Calculations on silica (P21/c) (+1.5% biaxial strain in the (100) plane, other dimensions held) with MACE-MPA-0 (machine-learned potential) yield an energy relative to the unstrained cell of 1.436 meV/atom and a mean in-plane stress, positive in tension of 0.966 GPa.